Computed values

* amorphous InGaZnO4 (cooled at 270 K/ps), O atom (neighbours Ga at 1.89 Å (which has 4 O), Ga at 1.91 Å (4 O), Ga at 1.98 Å (4 O); 1.68 Å from the defect) at an O vacancy (charge +2; the missing O was bonded to 1 In and 2 Ga; nearest metals Ga at 1.6 Å, Ga at 2.1 Å, In at 2.3 Å, In at 3.3 Å and Zn at 3.6 Å): HSE06 ΔSCF on r2SCAN geometries (remark: not checked against measurements; a learned potential made the glass; includes a lasting rearrangement of the glass; without the cell's charged background, about 0.2 eV higher per unit of positive charge) O 1s core-level binding energy shift relative to the O average in the defect-free film 1.17 eV